Simulation summary

Within r²SCAN on r²SCAN+rVV10 geometries, a surface O atom (bonded to Si, and to Si of the adsorbate; 0.1 Å above the adsorbate-free surface's top heavy atom) beside the adsorbed product of the step O-SiMe2(NMe2)* + H → O-SiMe(NMe2)* + CH4 (earlier: SiMe2(NMe2)2 binds at O-H and loses NMe2 as HNMe2) on α-cristobalite SiO2(101) with 4.9 single silanols per nm² (coverage 0.61 per nm²) (remark: the product may have lower forms) is found to have a Bader effective charge of oxygen in the ground state of -1.63 e and a net Bader charge of the core-ionized oxygen atom, core-hole charge included of -0.93 e.